We ran r²SCAN on an extra Tl atom in porous organosilicate glass (SiCOH) with two methyl groups to three Si (charge +2, mean over cells' lowest sites) (remark: this method missed its lab check; the glass is a bond-switching model) and found that its d_NN of Tl is 2.73 angstrom.